{"compound": "Ni1 Pd1", "space_group": "P4/mmm, #123", "system": "3/3 SL", "method": "PBEsol", "theoretical Eg [eV]": 0.00}
{"compound": "As2 Pd1", "space_group": "C2/c, #15", "method": "PBEsol", "a [Å]": 7.004, "b-axis lattice constant [Å]": 6.201, "c [Å]": 6.204, "mass per unit volume [g/cm3]": 7.342, "average distance from each atom to its closest neighbor [Å]": 2.425, "∠(a, c) of the conventional cell [degrees]": 120.6, "observed": "As2 Pd1 (pyrite, Pa-3): density = 7.935 g/cm³ (298 K)"}
{"compound": "Bi1 Na6 P1", "space_group": "P-6m2, #187", "system": "1/1 SL", "method": "revPBE+D3", "remark": "doubtful: it includes the strain energy of another functional's geometry", "ΔHf [eV/atom]": -0.34}
{"compound": "Co2 Fe1 Mn1", "space_group": "P4/mmm, #123", "method": "PBEsol", "remark": "doubtful", "near-Fermi-level density of states (DOS, window half-width ≈ 0.4 eV) [states/eV per atom]": 1.084, "spin polarisation of the electronic states near the Fermi level [%]": -26.97, "largest local spin magnetic moment μ_spin [μB]": 2.524}
{"compound": "Nb1 O8 Sc2 Ta1", "space_group": "Cmmm, #65", "system": "1/1 SL", "method": "SevenNet-l3i5+D3(BJ) (machine-learned potential)", "atomic volume [Å³/atom]": 12.1}
{"compound": "Ge1 Pb1 Se2 Te1", "system": "2D sheet, bilayer, 0° twist, Se atop Te", "method": "rVV10", "a [Å]": 4.002, "average distance from each atom to its closest neighbor [Å]": 2.832, "height difference Δz between the highest and lowest atoms [Å]": 17.69, "center-to-center interlayer distance [Å]": 9.990}
{"compound": "WSeS", "space_group": "P-6m2", "system": "2 + 2 superlattice", "method": "rev-vdW-DF2", "mh* (harmonic average over directions) [m0]": 0.748}
{"compound": "ordered Mg0.5Zn0.5Se", "space_group": "Pmc2_1, #26", "system": "3/3 SL", "method": "PBEsol", "mh* (harmonic average over directions) [m0]": 0.381}
{"compound": "Co4 Fe1 Mn1 Ni2", "space_group": "P3m1, #156", "system": "1/1 SL", "method": "WC", "magnetic moment per atom [μB/atom]": 1.11}
{"compound": "Ge6 Pb1 Si4 Sn1", "space_group": "Pmm2, #25", "system": "1/1 SL", "method": "optB86b-vdW", "remark": "doubtful: it includes the strain energy of another functional's geometry", "ΔHf [eV/atom]": 0.11}
{"compound": "Bi1 Ga1 In1 P1", "space_group": "P3m1, #156", "method": "PBEsol", "near-Fermi-level density of states (DOS, window half-width ≈ 0.4 eV) [states/eV per atom]": 0.316}
{"compound": "ZnSnSb2", "space_group": "I-42d", "method": "PBEsol", "atomic volume [Å³/atom]": 31.1}
{"compound": "B4 Co1 Fe2 Ni1", "space_group": "Pmm2, #25", "system": "1/1 SL", "method": "PBE", "remark": "doubtful: the average over energy may be far from the value at the Fermi level itself, and can even change the other way", "near-Fermi-level density of states (DOS, window half-width ≈ 0.4 eV) [states/eV per atom]": 0.491, "spin polarisation of the electronic states near the Fermi level [%]": -8.58}
{"compound": "In1 Te1", "system": "2D sheet, bilayer, 180° twist, Te on top of In", "method": "HSE03", "theoretical Eg [eV]": 1.40}
{"compound": "Mo1 Te2", "system": "2D sheet", "method": "HSEsol", "EA [eV]": 3.64}
{"compound": "Na2 Nb1 O6 Ta1", "space_group": "R3, #146", "method": "MACE-MPA-0 (machine-learned potential)", "bulk modulus K [GPa]": 111}
{"compound": "FeCoPd", "space_group": "P3m1", "method": "PBEsol", "atomic volume [Å³/atom]": 12.3}
{"compound": "Ga1 Ni1 Sb2 Zn2", "space_group": "P-4m2, #115", "system": "2/2 SL", "method": "PBEsol", "mass per unit volume [g/cm3]": 7.118, "average distance from each atom to its closest neighbor [Å]": 2.630, "a [Å]": 4.144, "c [Å]": 13.66, "mean bond length at the Ni site for 8-fold coordination [Å]": 2.537, "mean bond length at the Ga site for 8-fold coordination [Å]": 2.846}
{"compound": "Bi1 S1 Sb1 Te2", "system": "2D sheet, 2L, θ = 180°, Te atop Te", "method": "r2SCAN+D3(BJ)", "remark": "doubtful", "EA [eV]": 5.50}
{"compound": "Nb1 O8 Ta1 Y2", "space_group": "P-4m2, #115", "system": "1/1 SL", "method": "PBEsol", "theoretical Eg [eV]": 1.92}
{"compound": "ordered Hf0.5Zr0.5O2", "space_group": "Pca2_1, #29", "system": "2/2 SL", "method": "PBEsol", "mass per unit volume [g/cm3]": 8.349, "average distance from each atom to its closest neighbor [Å]": 2.061, "a [Å]": 5.231, "b-axis lattice constant [Å]": 10.05, "c [Å]": 5.048, "mean bond length at the Hf site for 7-fold coordination [Å]": 2.135}
{"compound": "Pt1 Se2", "system": "2D sheet, parallel-stacked bilayer with Se directly above non-interfacial Se", "method": "r2SCAN+rVV10", "adhesion energy between the two layers [J/m2]": 0.318}
{"compound": "Fe2 Nb1 Ru2 Sc2 Ta1", "space_group": "Pma2, #28", "system": "2/2 SL", "method": "PBE", "near-Fermi-level density of states (DOS, window half-width ≈ 0.4 eV) [states/eV per atom]": 0.452, "spin polarisation of the electronic states near the Fermi level [%]": 19.59}
{"compound": "ordered Sn0.5Ge0.5C", "space_group": "P6_3mc, #186", "method": "PBEsol+D3(BJ)", "mh* (harmonic average over directions) [m0]": 0.313}